First-principles data

- SiO₂(101) (α-cristobalite, 4.9 single silanols/nm²), band of the rock of CH3 bonded to C (mixed with the skeletal bend at N bonded to two C and Hf; Hf-N stretch of N bonded to two C and Hf; the 6th highest in wavenumber of 7 such; one mode per cell) at the reacting site after the step O-H* + Hf(NEt2)4 → O-Hf(NEt2)3* + HNEt2, 1.6 nm² cell: DFT (PBEsol) (remark: such values missed their lab check in r2SCAN+rVV10; the product may have lower forms) harmonic wavenumber 548 cm^-1
- wurtzite GaN, S-for-N substitution neighboring a Cd-for-Ga substitution (SN–CdGa), charge 0, Cs symmetry, local vibrational mode: the 3rd highest of 3, mainly a stretch of Cd-S, in a phonon gap: PBEsol at r2SCAN's lattice (remark: its lab check passed, but had no case like this) harmonic wavenumber 366 cm^-1